DFT results

r²SCAN run on LiLaTiO4 [P4/nmm], (100) surface, 3.8 Å film finished: IP = 6.11 eV